Calculated properties

## tetragonal BiOI(001) on a cubic SrTiO₃(100) substrate
r2SCAN+rVV10 with HSE06 band edges results
valence band offset of the film with respect to the substrate: -0.435 eV
conduction band offset of the film with respect to the substrate: -1.76 eV

## cubic PbTe(100) on a tetragonal CdZnTe₂(100) [zincblende (110)] substrate
r2SCAN+rVV10 with HSE06 band edges results
valence band offset of the film with respect to the substrate: 0.130 eV
conduction band offset of the film with respect to the substrate: -1.01 eV

## cubic GaSb(100) on a chalcopyrite CuInTe₂(001) substrate, fit 2
r2SCAN+rVV10 with HSE06 band edges results
valence band offset of the film with respect to the substrate: 0.104 eV
conduction band offset of the film with respect to the substrate: -0.112 eV

## cubic ScF₃(110) on an orthorhombic MoO₃(100) substrate
r2SCAN+rVV10 with HSE06 band edges results
valence band offset of the film with respect to the substrate: -1.69 eV
conduction band offset of the film with respect to the substrate: 3.90 eV

## cubic NaCl(100) on a tetragonal CdGeAs₂(100) substrate
r2SCAN+rVV10 with HSE06 band edges results
valence band offset of the film with respect to the substrate: -3.21 eV
conduction band offset of the film with respect to the substrate: 3.02 eV

## fluorite CaF₂(111) on an α-AlAsO₄(0001) substrate
r2SCAN+rVV10 with HSE06 band edges results
valence band offset of the film with respect to the substrate: -0.860 eV
conduction band offset of the film with respect to the substrate: 2.40 eV

## P63mc ZnO(10-10) on P3121 Se(10-10), fit 2
r2SCAN+rVV10 with HSE06 band edges results
valence band offset of the film with respect to the substrate: -1.27 eV
conduction band offset of the film with respect to the substrate: -0.326 eV

## tetragonal MgF₂(100) on a TiO₂(100) (P4₂/mnm) substrate, fit 2
r2SCAN+rVV10 with HSE06 band edges results
valence band offset of the film with respect to the substrate: -3.12 eV
conduction band offset of the film with respect to the substrate: 3.14 eV

## cubic CsF(100) on a hexagonal perovskite Ba₅Nb₄O₁₅(0001) substrate
r2SCAN+rVV10 with HSE06 band edges results
valence band offset of the film with respect to the substrate: -1.53 eV
conduction band offset of the film with respect to the substrate: 1.71 eV

## rhombohedral B₆As(101̄1) on a SiC(110) (F4̄3m) substrate
r2SCAN+rVV10 with HSE06 band edges results
valence band offset of the film with respect to the substrate: -0.0864 eV
conduction band offset of the film with respect to the substrate: 1.08 eV

## zinc-blende ZnTe(110) on a trigonal BaMg₂Sb₂(0001) substrate
r2SCAN+rVV10 with HSE06 band edges results
valence band offset of the film with respect to the substrate: -0.291 eV
conduction band offset of the film with respect to the substrate: 0.577 eV

## P3221 SiO2(10-10) on P2/c InTaO4(010)
r2SCAN+rVV10 with HSE06 band edges results
valence band offset of the film with respect to the substrate: -0.0625 eV
conduction band offset of the film with respect to the substrate: 2.44 eV